Pb2Ti3O8 (C2/m), +1% biaxial strain in the (010) plane; DFT (LDA); strain energy per atom: 1.372 meV per atom; ⟨σ∥⟩ (tension positive): 1.646 GPa
cubic MgRh2Zn intermetallic (Fm-3m); DFT (r2SCAN); average DOS within approximately ±0.2 eV of the Fermi level: 0.592 states/eV per atom; mean Fermi velocity ⟨vF⟩: 6.007 10⁵ m/s; Drude plasma energy ħω_p averaged over directions: 7.020 eV; ⟨ρλ⟩ (orientational average): 7.536 10⁻¹⁶ Ω m²